formula & space group & method & result \\
\hline
Tl2MoO4 & C2 & r2SCAN & crystallographic density Dx 6.91 g/cm^3; energy relative to competing phases -85 meV per atom; atomization energy per atom 4.70 eV/atom \\
HgBaRb2F6 & P21 & r2SCAN & crystallographic density Dx 5.06 g/cm^3; atomization energy per atom 3.81 eV/atom \\